With DFT-LDA, we obtain for rutile-type TiO₂ with 1 Mg and 1 W substituted on the Ti sublattice per 16-formula-unit cell (lowest arrangement found, stress-free, space group Fmm2, the ideal rutile cell's axes a ≤ b) (remark: the same calculation in r2SCAN+rVV10 missed its lab check; functionals disagree on how polar it is; undoped rutile TiO2 comes out much too soft) a wavenumber of the soft transverse optical phonon polarised along a of 66 cm-1, a b-axis soft-mode frequency of 66 cm-1, a frequency of the soft mode polarized along c of 74 cm-1, a fraction of the a-axis ionic permittivity due to the soft mode of 0.11, a proportion of the ionic dielectric response along b arising from the soft phonon of 0.11 and a fractional soft-mode contribution to ε_ion along c of 0.31.
Calculations on Zn impurity in hafnium diboride (No. 191) (rich limits set by the pure elements or spontaneous vacancies, ignoring other compounds) with PBEsol on r2SCAN geometries (remark: the same calculation in r2SCAN missed its lab check; may not be converged with the cell's size; this route is in doubt) yield an activation energy for Hf-vacancy-mediated diffusion at equilibrium under Hf-rich conditions, referenced to the most stable site of 13.55 eV and an equilibrium activation energy for diffusion by the Hf vacancy mechanism, relative to its most stable site (B-rich limit) of 7.09 eV.
Calculations on a single In adatom supported on a WSe₂ monolayer sheet with HSE06//r2SCAN+rVV10 (remark: the same calculation in r2SCAN+rVV10 missed its lab check on barriers) yield an Ea for hopping along the fast-diffusion direction of 0.067 eV.
With r2SCAN meta-GGA, we obtain for an interstitial Re atom (Reᵢ) in iridium monosilicide (No. 62) a Bader charge on Re of -0.68 e, a magnetic moment on the Re atom of 0 μ_B, a relaxation volume of 22.5 Å³, a shortest Re-Si interatomic distance of 2.31 Å and a shortest Re-Ir interatomic distance of 2.51 Å.
With LC-ωPBE-D3(BJ)/SMD//B3LYP-D4, we obtain for the aqueous cleavage of the B-O bond of B(OH)F-OSi(OH)3 (a cluster model of borosilicate glass) by HF2⁻ with NH4⁺ (3 further explicit waters, etchant at 1 mol/L, its parts already together, associative path) (remark: this method missed its lab check; no saddle was found, so a constrained structure stands in for it) a free energy at 25 °C of the third activated complex (cleavage of the B-O bond) with the separated reactants taken as zero of 33.3 kJ mol⁻¹.
With r2SCAN meta-GGA, we obtain for an O atom (bonded to 3 Ga; 3.44 Å from the defect) at an O vacancy holding two H (charge 0; as two H on metals; the missing O was bonded to 3 Ga; nearest metals Ga at 1.7 Å, Ga at 2.1 Å, Ga at 2.9 Å, Ga at 3.2 Å and Ga at 3.5 Å) in glassy Ga₂O₃ (remark: such values missed their lab check; a learned potential made the glass) a nuclear quadrupole coupling constant C_Q of ¹⁷O of 5.93 MHz and an EFG tensor asymmetry of 0.48.
With r2SCAN ΔSCF on r2SCAN+rVV10 geometries, we obtain for a surface Zr atom (bonded to 6 O; 0.9 Å below the adsorbate-free surface's top heavy atom) beside reacted acetylacetone (enol) (split into C5H7O2 (on Zr) and H (on O)) on bare m-ZrO₂(001) surface (coverage 0.93 per nm²) (remark: its lab check passed, but had no case like this; the surface is metastable, as it has a lower form; its calibration, in a metal, may not carry over; other products may be lower; less sure for a transition metal in a compound) an EB(Zr 3d5/2) (adsorbate-free surface E_vac = 0, calibrated to one experimental line) of 187.17 eV.
With r2SCAN+rVV10, we obtain for the band of the symmetric C-H stretch of CH3 bonded to N (2 modes per cell) at the reacting site after the step O-HfCl3* + Me2NNH2 → O-HfCl2(NHNMe2)* + HCl (earlier: HfCl4 binds at O-H and loses Cl as HCl) on α-cristobalite SiO2(101) with 4.9 single silanols per nm² (1.6 nm² cell) (remark: such values missed their lab check in r2SCAN+rVV10; the product may have lower forms) an intensity-weighted average harmonic wavenumber of 2993 cm-1, an anharmonic wavenumber estimated from a Morse potential of 2867 cm-1 and a harmonic band position after H → D exchange of 2154 cm-1.
Calculations on an O atom (bonded to 2 In and 1 Zn; to 3 In and 1 Zn without the defect; 3.29 Å from the defect) at an O vacancy (charge 0; the missing O was bonded to 4 In; nearest metals In at 2.0 Å, In at 2.1 Å, In at 2.2 Å, In at 2.6 Å and Ga at 3.5 Å) in amorphous In-Ga-Zn oxide (In:Ga:Zn = 3:1:2) with r2SCAN meta-GGA (remark: not checked against measurements; a learned potential made the glass; includes a lasting rearrangement of the glass; with the core hole its sign may differ) yield an initial-state ΔBE(O 1s) vs. the O mean in the defect-free film of -0.41 eV and an initial-state chemical shift of the O 1s XPS binding energy from the same atom's defect-free value of -0.03 eV.
With PBEsol on rescaled r2SCAN geometries, we obtain for a freestanding (0001) thin film (t = 0.7 nm) of titanium (No. 194) (3 atomic layers) (remark: this method missed its lab check on elements' work functions) a work function of 4.42 eV.
With B2GP-PLYP-D3(BJ)//ωB97X-D3(BJ), we obtain for the gas-phase dissociative electron attachment e⁻ + Pt(CO)3(py) → Pt(CO)2(py)⁻ (as loosely held pieces) + CO (py: pyridine) (remark: not checked against measurements) a thermodynamic threshold (T = 0 K) of 0.17 eV.
With binary-encounter-Bethe (BEB) theory on G0W0 levels//ωB97X-D3(BJ), we obtain for gaseous SnMe(NH2)2 (name: diamido(methyl)tin) (remark: not checked against measurements) a position of the maximum in the electron ionisation cross-section of 67 eV.